DFT results

| Crystal | Symmetry | Theory | Density [g/cm³] | Mean distance to the nearest neighbour [Å] | Lattice constant a [Å] | Lattice constant b [Å] | Lattice constant c [Å] | Β of the conventional cell [°] |
|---|---|---|---|---|---|---|---|---|
| HfPtS2Se2 | Cm | rVV10 | 7.294 | 2.502 | 12.92 | 3.703 | 6.147 | 112.7 |